Simulation summary

## orthorhombic BiSeBr (space group Pnma)
PET-OMAD-S (machine-learned potential) results
remark: doubtful: it relaxed to a cell whose proportions differ from the given one's by over 8%
average volume per atom: 29.9 Å3/atom

## monoclinic TiSiO4 (space group C2), +2% (001) biaxial strain
RPBE results
remark: doubtful
effective mass of electrons: 7.29 m_0

## cubic perovskite KSnI3 (space group Pm-3m)
GGA-PBEsol results
remark: doubtful: the gap is so narrow that the bands may be crossed or inverted
computed direct gap Eg,dir: 0.102 eV

## cubic Ti (space group Im-3m)
GGA-PBE results
density ρ: 4.630 g/cm^3
average nearest-neighbor distance: 2.815 angstrom
a-axis length: 3.250 angstrom
average of the 8 shortest interatomic distances from the Ti site: 2.815 angstrom
experimental value: density = 4.4 g/cm³ (β, bcc, high-temperature phase), a = 3.307 Å (beta, bcc (W type), above 900 C)

## hexagonal VScPSb (space group P63mc), 20 GPa
GGA-PBE results
a-axis length: 3.449 angstrom
lattice parameter c: 12.57 angstrom
density ρ: 6.377 g/cm^3
average nearest-neighbor distance: 2.415 angstrom
distance from phosphorus to the closest atom in its first coordination shell: 2.286 angstrom
maximum distance from P to its first-shell neighbors: 2.444 angstrom

## CdZn3O4 (space group Cm)
r2SCAN meta-GGA results
remark: doubtful: it includes the strain energy of another functional's geometry
E_form: -1.50 eV per atom

## orthorhombic FeSbO4 (space group F222), +0.8% (100) biaxial strain
r2SCAN meta-GGA results
a-axis length: 5.485 angstrom
lattice parameter b: 5.486 angstrom
lattice parameter c: 9.966 angstrom
density ρ: 5.351 g/cm^3
average nearest-neighbor distance: 1.977 angstrom
distance from antimony to the closest atom in its first coordination shell: 1.963 angstrom
experimental value: unstrained FeSbO4 (rutile, P42/mnm): density = 6 g/cm³ (powder)

## SrFeNO2 (space group P4/mmm)
r2SCAN meta-GGA results
net magnetization: 0.56 μ_B/atom